Computed values

crystal & case & functional & remark & reactive adsorption energy relative to the gas-phase molecule (negative = exothermic) [eV] \\
\hline
SiH4 adsorbed on bare monoclinic HfO2(-111) & coverage 0.76 per nm², reacted: split into SiH3 (on O) and H (on Hf), 1 Si-H bond opened & rev-vdW-DF2//r2SCAN+rVV10 & not checked against measurements; other products may be lower & -0.67 \\
AlMe2Cl adsorbed on bare Si(111), with adatoms and rest atoms (2×2) & coverage 0.65 per nm², reacted: split into AlCH3Cl (on Si) and CH3 (on Si), 1 Al-C bond opened & HSE06-D3//r2SCAN+rVV10 & the same calculation in r2SCAN+rVV10 missed its lab check; counts from the monomer, though the vapour can be largely dimers; other products may be lower & -2.97 \\
MeCHO adsorbed on amorphous SiO2 with 4.1 F per nm² & coverage 0.69 per nm², reacted: its O on 1 Si, 1 of its C on 1 O, inserted into a surface bond, and in the surface 1 Si-O bond opened & HSE06-D3//r2SCAN+rVV10 & not checked against measurements; one small patch, and a learned potential made the glass; the surface is metastable, as it has a lower form; other products may be lower & -1.22 \\